Computed values

In₂AuIr [Fm-3m] by r²SCAN → crystallographic density Dx 14.19 g cm⁻³, average nearest-neighbor distance ⟨dNN⟩ 2.865 angstrom, lattice parameter a 6.617 angstrom, average distance from the Au site to its 8 nearest neighbors 2.865 angstrom
RbZn₄P₂Bi [R-3m] by r²SCAN → crystallographic density Dx 5.468 g cm⁻³, average nearest-neighbor distance ⟨dNN⟩ 2.565 angstrom, lattice parameter a 4.144 angstrom, c-axis length 37.85 angstrom, first-shell ⟨d⟩ at the Zn site 2.399 angstrom